{"formula": "α-SnO", "sg": "P4/nmm", "case": "Rh on Sn's site", "xc": "r2SCAN+rVV10", "net atomic charge of Rh from Bader analysis, defect charge state 0 [e]": 0.78, "net atomic charge of Rh from Bader analysis, defect charge state -1 [e]": 0.50}
{"formula": "InP", "case": "rhodium substituting for indium (Rh_{In})", "xc": "r2SCAN+rVV10", "net atomic charge of Rh from Bader analysis, defect charge state +2 [e]": 0.05, "net atomic charge of Rh from Bader analysis, defect charge state +1 [e]": 0.05}
{"formula": "alpha-Al2O3", "sg": "R-3c", "case": "Rh on Al's site", "xc": "r2SCAN", "net atomic charge of Rh from Bader analysis, defect charge state -4 [e]": -0.90}
{"formula": "Ge", "case": "substitutional rhodium (Rh_{Ge})", "xc": "r2SCAN", "net atomic charge of Rh from Bader analysis, defect charge state +1 [e]": -0.45, "net atomic charge of Rh from Bader analysis, defect charge state 0 [e]": -0.51, "net atomic charge of Rh from Bader analysis, defect charge state -1 [e]": -0.56}